DFT results

With r²SCAN, we obtain for Zn3Al [R-3m] a mass density of 6.27 g/cc, a formation energy with respect to competing phases of 24 meV/atom, a cohesion energy of 1.98 eV per atom and a density of states at the Fermi level of 0.30 per eV per atom.
Calculations on Ca$_{3}$Lu$_{2}$O$_{12}$Si$_{3}$ [Ia-3d, No. 230] with r²SCAN yield a mass density of 5.14 g/cc, a formation energy with respect to competing phases of -14 meV/atom and a cohesion energy of 6.60 eV per atom.
With PBEsol, we obtain for Sb$_{2}$Sn$_{7}$Te$_{2}$ [R-3m, No. 166] a mass density of 6.88 g/cc, a formation energy with respect to competing phases of 23 meV/atom and a density of states at the Fermi level of 0.42 per eV per atom.
Calculations on C15 Co$_{2}$Lu with r²SCAN yield a mass density of 11.09 g/cc, a formation energy with respect to competing phases of -22 meV/atom, a cohesion energy of 4.79 eV per atom and a density of states at the Fermi level of 1.10 per eV per atom.
With r2SCAN+rVV10, we obtain for Ag$_{2}$Cl$_{6}$Sn [P-31m, No. 162] a mass density of 4.27 g/cc, a formation energy with respect to competing phases of 23 meV/atom and a cohesion energy of 2.92 eV per atom.
Calculations on KNaSb$_{2}$Sn$_{2}$ [P3m1, No. 156] with r2SCAN+rVV10 yield a mass density of 4.48 g/cc, a formation energy with respect to competing phases of 1 meV/atom and a cohesion energy of 2.80 eV per atom.
Calculations on Ba4HfAs4 [P-43n] with r2SCAN+rVV10 yield a mass density of 5.42 g/cc, a formation energy with respect to competing phases of -44 meV/atom and a cohesion energy of 4.46 eV per atom.
With r²SCAN, we obtain for Be$_{2}$Pt [Fddd, No. 70] a mass density of 11.34 g/cc, a cohesion energy of 5.07 eV per atom and a density of states at the Fermi level of 0.138 per eV per atom.
With r²SCAN, we obtain for FePt$_{2}$Sc [P4/mmm, No. 123] a mass density of 13.26 g/cc, a formation energy with respect to competing phases of 69 meV/atom, a cohesion energy of 5.86 eV per atom and a density of states at the Fermi level of 0.34 per eV per atom.
Calculations on AsBaNaSe$_{3}$ [P-3, No. 147] with r2SCAN+D3 yield a mass density of 4.48 g/cc and a formation energy with respect to competing phases of 34 meV/atom.
When Cu3KS2 (CsAg3S2 type, C2/m) is measured, the density is 4.46 g/cm³ (X-ray density, X-ray diffraction). Calculations on Cu$_{3}$KS$_{2}$ [R-3m, No. 166] with r2SCAN+rVV10 yield a mass density of 3.44 g/cc, a formation energy with respect to competing phases of 49 meV/atom and a cohesion energy of 3.78 eV per atom.
With r²SCAN, we obtain for FeLa$_{2}$O$_{6}$Rh [P2$_{1}$/c, No. 14] a mass density of 7.20 g/cc, a formation energy with respect to competing phases of -5 meV/atom and a cohesion energy of 6.09 eV per atom.
With r²SCAN, we obtain for CuGa [R3, No. 146] a mass density of 8.11 g/cc, a cohesion energy of 3.40 eV per atom and a density of states at the Fermi level of 0.212 per eV per atom.
With r²SCAN, we obtain for K$_{2}$NbO$_{6}$Ta [R3m, No. 160] a mass density of 5.79 g/cc, a formation energy with respect to competing phases of 3 meV/atom and a cohesion energy of 6.16 eV per atom.
With r²SCAN, we obtain for Ni$_{2}$PdSb [I4/mmm, No. 139] a mass density of 10.35 g/cc, a cohesion energy of 4.12 eV per atom and a density of states at the Fermi level of 0.353 per eV per atom.
Calculations on MgHfN2 [P3m1] with r²SCAN yield a mass density of 7.71 g/cc and a cohesion energy of 5.98 eV per atom.